When the close-packed A-type step (square microfacet) on the Ti-terminated (111) surface of TiN (titanium(III) nitride) (Fm-3m) (unreconstructed, one layer high, from the vicinal (223) surface with terraces 12.0 Å wide, lowest-energy edge termination in PBEsol at midway chemical potentials, whose least coordinated atom is N with 3 neighbours, with 1.3 more N atoms per period than the crystal and its terraces would have) is calculated with GGA-PBEsol, the lowering of the step energy by relaxation (per period) is 961 meV, the number of missing neighbours per period (within 2.53 Å, beyond the terraces') is 0.00, the step period is 2.98 Å and the step height is 2.43 Å.